Computed values

Q: What does dielectric-dependent r2SCAN hybrid on r2SCAN geometries give for the undissociated screw dislocation in AlAs [F-43m] (Burgers vector 1/2⟨110⟩, line along ⟨110⟩, core structure: shuffle set, in the middle of a six-membered ring, dipole array with cores 20 Å apart) (remark: the same calculation in r2SCAN missed its lab check; the lowest core is split in two, so its energy depends on the cell; the structures' cores lie at unlike spacings)?
A: The ΔE_core per unit dislocation length, referenced to the core configuration most stable in r2SCAN is 0.020 eV/Å.